Simulation summary

At the BEEF-vdW level, Ag$_3$Ti (space group No. 139) shows an atomic volume of 18.0 Å³ per atom.
According to PBEsol, Ba$_2$SiZn (space group No. 38) (remark: doubtful) has a λ$_{ep}$ of 0.436 and an electron mean free path at 300 K of 2.511 nm.
According to PBEsol, Al$_2$Ru$_3$W (space group No. 123) (biaxial ε$_∥$ = +2%, (100) plane) (remark: without LO-TO splitting) has a highest optical phonon frequency at Γ of 339 cm-1.
According to r2SCAN, MgPdZnZr (space group No. 216) has a λ$_{ep}$ of 0.362 and an electron mean free path at 300 K of 6.285 nm.
At the HSE06 level, Zn6S3Se2Te (space group P3m1) (+0.75% biaxial strain in the (0001) plane) shows a computed min. direct gap of 1.284 eV, an energy relative to the unstrained structure of 1.012 meV/atom and a ⟨σ$_∥$⟩ (tension positive) of 0.952 GPa.
According to PBEsol, Co$_3$Fe$_2$Ge (space group No. 164) has a formation energy from the elements of -0.13 eV/atom.
At the RPA@r2SCAN level, Sn2AsS (space group R-3m) (remark: doubtful: it includes the strain energy of another functional's geometry) shows a formation energy from the elements of -0.21 eV/atom.
According to r2SCAN, In$_2$SSn (space group No. 122) (under uniaxial strain of +2.25% in the [110] direction, other dimensions fixed) (remark: without LO-TO splitting) has a highest optical phonon frequency at Γ of 216 cm-1.
According to PBEsol, As$_4$Ga$_7$P$_2$Sb (space group No. 160) has a formation energy from the elements of -0.28 eV/atom.
At the r2SCAN level, Na3La2AcTe6 (space group C2/m) shows a crystal density of 5.195 g/cm^3, an average nearest-neighbor distance of 3.260 Å, a unit-cell parameter a of 8.121 Å, a b-axis lattice constant of 14.07 Å, a c of 7.970 Å and a conventional unit-cell parameter β of 109.9 degrees.
According to HSE06, TaNb2Al (space group P4/mmm) has a bulk modulus B of 178 GPa.
At the vdW-DF2 level, PdPtYZr (space group No. 216) shows an atomic volume of 21.6 Å³ per atom.
According to LDA, AgGa$_2$Zr (space group No. 123) has an atomic volume of 16.6 Å³ per atom.
According to HSE06, lutetium(III) selenide (space group No. 15) has a computed min. direct gap of 2.232 eV and a total energy with respect to the R-3c structure of -1.08 meV/atom.
At the PBEsol level, rocksalt strontium oxide (space group No. 225) (biaxial ε$_∥$ = +1.6%, (001) plane) shows an energy relative to the unstrained structure of 5.025 meV/atom and a ⟨σ$_∥$⟩ (tension positive) of 2.991 GPa.
At the HSE06 level, AgAuEu$_2$Mg$_4$ (space group No. 38) shows an electronic density of states near the Fermi level (within about 0.4 eV) of 0.466 states/eV per atom, a spin polarisation near the Fermi level of 5.19 %, a highest Gamma-point phonon wavenumber of the calculated cell of 221.6 cm-1, a largest single-site spin moment (m$_{max}$) of 7.000 μB and an alloy formation enthalpy from the Cmcm parent compounds EuMg$_2$Au and EuMg$_2$Ag of 2.397 meV/atom.